## AlB4N4P (Cm)
PET-OMat-S (machine-learned potential) results
longitudinal sound velocity vl (polycrystalline): 12.70 km/s
polycrystalline shear wave velocity: 7.917 km/s
elastic-constant Debye temperature TD: 1306 K

## In3Ga2P5 (I-4m2), (100) surface, 4.0 Å film
HSE06 hybrid DFT results
calculated E_gap: 2.2 eV